Calculated properties

1. TiSi(210) slab with one Ag atom substituted at the Ti site 5.1 Å below its Si/Ti-terminated surface, b < c < a setting: BEEF-vdW on rescaled rev-vdW-DF2 geometries (remark: the same calculation in rev-vdW-DF2 missed its lab check on pure metals) substitution energy (Ag taken from solid Ag, Ti returned to solid Ti) 3.39 eV